First-principles data

Crystal; Functional; Binding energy of the complex [kJ/mol]; Insertion barrier [kJ/mol]; Reaction energy [kJ/mol]
insertion AlH + H3Ge–OH → H3Ge–AlH–OH; HSE06 (Psi4); 57.69; -40.74; -262.85
the insertion of SiF2 into FH2Si-I; CCSD(T) at the basis limit; 11.79; 35.81; -117.47
the insertion of CF(OH) into H3Si-NH2; HSE06 (Psi4); -57.10; 38.33; -136.21
insertion SiH2 + H3Si–NH2 → H3Si–SiH2–NH2; MP2 (Psi4); 98.47; -48.54; -224.68